DFT results

AuAgMg2As2 (#6) was studied in DFT-r2SCAN, where its cell volume per atom equals 20.1 Å3/atom.